* orthorhombic Ir5Ti in #65, neutral Ir on the Ti site, supercell size: 36 atoms: DFT-PBEsol mean density of states in a window of roughly ±0.4 eV centred on E_F 0.838 states/eV per atom
* ZrIrSn in P-62c, Cd substituting for Sn, 1 in 12: DFT-r2SCAN mean density of states in a window of roughly ±0.4 eV centred on E_F 0.378 states/eV per atom